Crystal	Space group	Functional	Volume [Å³ per atom]
ZrSnBr8	P2	r2SCAN+D3(BJ)	32.5